Simulation summary

## dried non-crystalline SiO₂ with strained, surface-exposed Si and free OH at an areal density of 1.4 nm⁻², C atom (in C2F3O2; bonded to 3 F and C) of reacted CF3COOH (split into C2F3O2 (on Si) and H (on O)), adsorbate coverage of 0.69 per nm²
HSE06 ΔSCF on r2SCAN+rVV10 geometries results
remark: not checked against measurements; one small patch, and a learned potential made the glass; the surface is metastable, as it has a lower form; other products may be lower
C 1s core-level shift (CLS) from the line of C with bonds to 3 F and to C in gas-phase CF₃COOH: -0.50 eV

## the gas-phase ion-pair formation e⁻ + NEtMe → CH3CH2NCH2⁺ + H⁻ + e⁻, parent molecule: ethylmethylaminyl radical
B2GP-PLYP-D3(BJ)//ωB97X-D3(BJ) results
remark: not checked against measurements
Eth (thermochemical, 0 K): 9.74 eV

## non-crystalline In–Ga–Zn oxide with [In]:[Ga]:[Zn] = 2:1:1, O atom (bonded to 1 In, 1 Ga and 1 Zn; 3.36 Å from the defect) at an O vacancy holding one H (charge -1; as H on metal; the missing O was bonded to 2 In and 2 Zn; nearest metals Zn at 1.5 Å, Zn at 2.1 Å, In at 2.5 Å, In at 2.5 Å and In at 2.9 Å)
r2SCAN results
remark: such values missed their lab check; a learned potential made the glass; it may ionize in a larger cell; metals trap two of the electrons, and in HSE06 such forms are almost never as stable as charge +1; includes a lasting rearrangement of the glass
¹⁷O quadrupolar coupling constant C_Q: 3.53 MHz
EFG asymmetry parameter η: 0.63

## gas-phase reaction Sn(NHtBu)4 → Sn(NHtBu)3 + NHtBu
ωB97M(2)//PBE0-D3(BJ) results
remark: not checked against measurements
bond-breaking enthalpy at 298 K: 280.9 kJ mol⁻¹